At the DD-PBE0 on HSE06 geometries level, a substitutional Ta impurity at the Al site in AlN (charge -1, spin 3/2, about Cs symmetry, nucleus: Al with 4 N at 1.85 to 1.91 Å, 3.34 Å from the atom with the most spin) (remark: sensitive to the k-mesh) shows a ²⁷Al quadrupolar coupling constant of -3.85 MHz and an integrated spin magnetization in the atom's Voronoi volume of 0.018 electrons.